Calculated properties

formula  space group  method  remark  result
Au3KS2  No. 164  MS1  -  direction-averaged hole mass m_h (harmonic mean) 0.382 m0
BiSbSSe2  P3m1  r²SCAN+D3(BJ)  -  direction-averaged hole mass m_h (harmonic mean) 0.339 m0
RbFeO6Cl  P312  DFT (PBEsol)  doubtful: the gap is so narrow that the bands may be inverted  direction-averaged hole mass m_h (harmonic mean) 1.083 m0
PNO2F6  No. 12  DFT-LDA  doubtful  direction-averaged hole mass m_h (harmonic mean) 6.045 m0
CdBe4SSe4  No. 44  DFT (PBEsol)  -  direction-averaged hole mass m_h (harmonic mean) 0.410 m0; Hill shear modulus 42.47 GPa; Young's modulus E in the Hill approximation 107.1 GPa; Poisson's ratio (Hill) 0.261; aggregate compressional wave velocity V_P 5.388 km/s
BaSe3  No. 63  HSE12s  -  direction-averaged hole mass m_h (harmonic mean) 0.648 m0
In3BP3As  No. 8  MS-PBEl  -  direction-averaged hole mass m_h (harmonic mean) 0.129 m0
Li2ZnSiS4  Pmn21  r2SCAN meta-GGA  doubtful  direction-averaged hole mass m_h (harmonic mean) 1.317 m0
Sn4SSe7  P3m1  rVV10  doubtful: the gap is so narrow that the bands may be inverted  direction-averaged hole mass m_h (harmonic mean) 0.550 m0
Pb2Cs2BrCl5  No. 8  r2SCAN meta-GGA  -  direction-averaged hole mass m_h (harmonic mean) 0.853 m0; maximum zone-centre phonon frequency ω_max of the modelled cell 224.0 cm⁻¹; mixing enthalpy with respect to Cmcm CsPbBr3 and Cmcm CsPbCl3 0.669 meV atom⁻¹
Hf2ZrS2Se4  No. 156  rVV10  -  direction-averaged hole mass m_h (harmonic mean) 0.271 m0; Hill shear modulus 23.48 GPa; Young's modulus E in the Hill approximation 58.12 GPa; elastic constant C11 118.3 GPa; elastic constant C12 25.23 GPa
ZnAgLiGeTe4  No. 82  r2SCAN meta-GGA  -  direction-averaged hole mass m_h (harmonic mean) 0.251 m0; maximum zone-centre phonon frequency ω_max of the modelled cell 342.6 cm⁻¹; mixing enthalpy with respect to I-42m Li2ZnGeTe4 and I-42m Ag2ZnGeTe4 -1.950 meV atom⁻¹
CdMgSeTe  No. 160  PBEsol+D3(BJ)  -  direction-averaged hole mass m_h (harmonic mean) 0.253 m0
ZnHgMgSe3  No. 156  AM05  -  direction-averaged hole mass m_h (harmonic mean) 0.132 m0
PbCd3STe3  No. 156  DFT (PBEsol)  -  direction-averaged hole mass m_h (harmonic mean) 0.344 m0
Ga4AsPSb2  I-4  DFT (PBEsol)  -  direction-averaged hole mass m_h (harmonic mean) 0.079 m0; Hill shear modulus 38.58 GPa; Young's modulus E in the Hill approximation 96.07 GPa; maximum zone-centre phonon frequency ω_max of the modelled cell 339.8 cm⁻¹; mixing enthalpy with respect to I-42d Ga2AsSb and I-42d Ga2PSb 1.080 meV atom⁻¹; Poisson's ratio (Hill) 0.245